WMoCo6 (space group P-6m2) by revPBE => computed band gap 0.00 eV
wurtzite ZnSe (space group P63mc) by PBE0 => computed band gap 3.19 eV; vs experimental value: band gap = 2.8 eV (wurtzite, 300 K, direct)
HfSe<sub>2</sub>, 2D form, parallel-stacked bilayer, Se on top of Se by GGA-PBE => computed band gap 0.46 eV
Al<sub>2</sub>NP (space group #156) by DFT-LDA => computed band gap 0.00 eV
WS<sub>2</sub>, 2D form, bilayer, 180° twist, S on top of W by HSE => computed band gap 1.97 eV
PtSe2, sheet, two layers, turned 180°, Se over a deeper Se by PBE+rVV10L => computed band gap 0.46 eV
WSeTe, 2D form, bilayer, 180° twist, Te on top of W by HSE => computed band gap 1.24 eV
BP, 2D form, two monolayers stacked with a 180° twist, boron over hollow sites by HSE => computed band gap 0.88 eV